{"formula": "Ti at the Σ5 (210)/[001] symmetric tilt GB in body-centred cubic W", "case": "solute on the W site 1.6 Å away from the interface plane, boundary area of 0.90 nm² per solute atom", "xc": "r2SCAN meta-GGA", "remark": "this method missed its lab check", "segregation energy from a substitutional site in bulk W (negative if bound) [eV]": -0.09}